Calculated properties

HSE gives Al3InGe4O14 (space group R-3m, No. 166) (remark: doubtful: the cell and its end members may not have kept one structure) an energy of mixing ΔE_mix (reference states: In2Ge2O7 and Al2Ge2O7, both in space group Fd-3m) of -0.789 meV per atom.